Simulation summary

Calculations on YMgAg4Al2 in R-3m with r2SCAN yield a mean Bader basin volume (Y) of 15.9 Å³, a mean Bader basin volume (Mg) of 5.7 Å³, a mean Bader basin volume (Ag) of 24.7 Å³ and a mean Bader basin volume (Al) of 14.3 Å³.
Calculations on orthorhombic PdTbGe2 in Immm, No. 71 with r2SCAN yield an interband ε2 (0.5 eV) of 47, an interband ε2 (0.75 eV) of 31, an interband ε2 (1 eV) of 21, an interband ε2 (1.25 eV) of 25, an interband ε2 (1.5 eV) of 24 and an interband ε2 (2 eV) of 20.